1. monoclinic HfO2 [P21/c], vanadium (V, which isn't a vacancy) on Hf's site, net spin 1 μB at charge 0 and 2 μB at charge -1: DD-r²SCAN (remark: such values missed their lab check) vertical emission energy for radiative capture of an electron by the defect in charge state 0 2.68 eV, vertical optical ionization energy, electron to the conduction band, initial charge state -1 5.02 eV
2. the reaction C2H5* → C2H4* + H* on Al-terminated θ-CuAl2(001): r²SCAN+rVV10//rev-vdW-DF2 (remark: not checked against measurements) reaction energy for separately adsorbed reactants and products 0.10 eV
3. wurtzite AlN [P63mc], interstitial P: DD-RSH-CAM (remark: a lower state may be missing; this method missed its lab check on levels) ZPL of the conduction-band-to-defect transition (initial charge state +1) 3.30 eV, Franck–Condon relaxation energy on electron trapping by the +1 charge state 3.23 eV, ⟨ħω⟩ (e⁻ capture, initial q = +1) 39 meV, lower bound on the Huang–Rhys factor S for electron capture in charge state +1 83.5, classical energy barrier to non-radiative electron capture by the defect in charge state +1 0.00 eV
4. aqueous cleavage of the Ti-N bond of Ti(NH2)3-NHTi(NH2)3 (a cluster model of a nitrogen-rich nitride of Ti) by HF with H3O⁺, route starting with metal binding of the new group, in 1 M pre-associated etchant with 3 extra explicit solvent waters: ωB97M-V/C-PCM//B3LYP-D4 (remark: this method missed its lab check; the vibrations don't confirm a saddle; a lower path may exist; the metal has fewer neighbors than in many solids, so may react far more easily than its film; the metal may hold too few waters; ωB97M-V's barriers on metals are below measured ones; forms with a further bridge, which can be much lower, were left out) effective activation Gibbs energy at 25 °C (maximum rise above the lowest preceding minimum, reactants included) 123.1 kJ mol⁻¹, log₁₀(k_TST/s⁻¹) per bond (25 °C, [preassociated etchant] = 1 M) -8.8
5. clean Cu(100) single-crystal surface, ordered monolayer of the phosphonic acid C6H7O3P (R-PO(OH)2 → RPO3H* + ½ H2, R = phenyl), molecular coverage 5.26 nm⁻², 2 per periodic cell: rev-vdW-DF2 (remark: a proton has passed between the heads, so the equation gives their average form) mean count of surface attachment bonds 3 per molecule, mean bond length between adsorbate O and surface Cu 2.11 Å
6. tetragonal P42/nmc Hf0.5Zr0.5O2 with Mg substituting 3.12% of the cation sites and charge-compensating vacancies on 1.56% of the O sites, film constrained in plane to the (111) net of the polar phase, biaxially strained by -1%, own lowest-energy orientation, alloy modeled by one Zr16Hf15MgO63 SQS: r²SCAN+rVV10 (remark: the tetragonal cell is distorted, and is tetragonal only on average) cell volume per cation 33.27 Å^3, average biaxial film stress σ_f (compressive negative) -0.6 GPa
7. β-Si3N4(0001) with 6.0 NH2 and 6.0 NH per nm², etch step (*N)2SiF2 + HF(g) + iPrOH(g) → (*N)SiF3 + *NH + CH3(CH(CH3)(OH))(g) (HF breaking the Si-N back bond, with iPrOH as the proton's relay; once the site has reacted with 1 HF; the site also has a dative bond to *NH2), 1.50 nm² cell: r²SCAN+rVV10 (remark: this method missed its lab check on barriers; a lower path may exist) ΔE_TS vs. isolated reactants -0.32 eV, reverse barrier from the adsorbed products 0.99 eV
8. the reaction IrCl3* + SiI3* → IrCl2* + SiClI3* on Si-terminated IrSi(011) (axes b < a < c): harmonic transition-state theory on r²SCAN+rVV10//rev-vdW-DF2 (remark: the same calculation in rev-vdW-DF2 missed its lab check on barriers; a lower path, on which other bonds change too, may exist; the barrier may be far too high, as the path may not begin at the reactant's lowest pose; further bonds break past the saddle) base-10 logarithm of the per-site reverse rate constant in s⁻¹ at 300 °C and unit coverages 9.8
9. wurtzite ZnO doped with 25% Be on the cation sites, (0001) growth plane, -1% biaxial strain, disorder represented by a single quasi-random Zn36Be12O48 supercell: DFT (r2SCAN) (remark: not checked against measurements) electromechanical coupling factor kt² 1.8 %
10. Pt(111) without adsorbates, one impact of a neutral 6.8 eV Xe atom, 45° off normal, 0 K slab, initial line of flight 1.08 and 1.87 Å from two Pt atoms of the top layer, depth z positive into the slab from the outermost host atom: r²SCAN molecular dynamics (remark: one trajectory, not a mean) projectile kinetic energy E_k at time 129.6 fs 3.04 eV, projectile kinetic energy E_k at time 135.6 fs 2.85 eV, projectile kinetic energy E_k at time 193.4 fs 3.88 eV, projectile kinetic energy E_k at time 247.1 fs 4.02 eV, projectile kinetic energy E_k at time 273.9 fs 3.99 eV, projectile kinetic energy E_k at time 327.8 fs 3.92 eV
11. GaInZnO4 [R3m, rhombohedral], B dopant on a Ga site, ordered model, q = +2, B relaxed off-site, without phonon-carrier scattering, orientational average: HSE06 (partly with r²SCAN force constants) + T-matrix and Boltzmann transport (remark: the same calculation in r2SCAN missed its lab check on dopants that give free carriers; the defect's scattering is probably a little low; the real, disordered material conducts heat much less well) defect concentration for a 10% reduction in lattice thermal conductivity at 300 K 1.3e+19 per cm³, defect concentration for a 50% reduction in lattice thermal conductivity at 300 K 2.1e+20 per cm³
12. second transition state in the aqueous cleavage of the Hf-O bond of Hf(OH)3-OSi(OH)3 (a cluster model of a silicate of Hf) by HCl, 3 further explicit waters, etchant at 1 mol/L, its parts already together, a path on which the metal first binds the new group; at this point: 2 H transfers: ωB97M-V/SMD//B3LYP-D4 Wiberg bond index of the Hf–O bond to the leaving group 0.41, q_IAO(central Hf) 1.63 e, net atomic charge of the leaving O from IAO population analysis -0.92 e
13. dissociative electron capture by gaseous MnCl(CO)2 to give Mn(CO)2 + Cl⁻: B2GP-PLYP-D3(BJ)//ωB97X-D3(BJ) (remark: not checked against measurements; spin-contaminated) thermochemical threshold at 0 K 0.36 eV
14. anatase TiO2, Ru dopant on a Ti site: r²SCAN with HSE06 band edges (remark: such peaks were too low in GaN) emission peak energy for radiative hole capture in charge state 0 1.82 eV
15. TiN(001)–amorphous HfO2–TiN(001) junction with O added at an areal density of 5.2 nm⁻², Ti atom (bonded to 5 O at 1.80 to 2.22 Å and 1 N at 2.29 Å; 3.4 Å from the defect's centre; 2.1 Å into the amorphous HfO2 from the electrode's outer plane) at Cl on N's site (in the electrode's outer plane) in a stack: DFT (r2SCAN) (remark: one small model of the interface; the stack has a lower, rebuilt form; includes a wider rearrangement of the stack; atoms move off their sites) Ti Bader charge (ground state) 2.26 e, electron gain on the core-hole atom in bands within about 1 eV of the Fermi level 1.00
16. BBB adsorbed on Al-terminated γ-TiAl(110): RPBE//rev-vdW-DF2 (remark: the same calculation in rev-vdW-DF2 missed its lab check) formation energy relative to BH3(g) and H2(g) -2.26 eV